DFT results

When a C atom (bonded to 1 C at 1.31 Å and 2 Si at 1.83 to 1.84 Å; bonded to the added C; 6.4 Å into the 4H-SiC from the interface) at interstitial C (charge +1; spin moment 1 μB; 7.3 Å into the 4H-SiC from the interface) in a stack of SiO₂-covered 4H-SiC(11-20) is calculated with HSE06 (remark: one small model of the interface), the net charge on C from ground-state IAO population analysis is -0.42 e.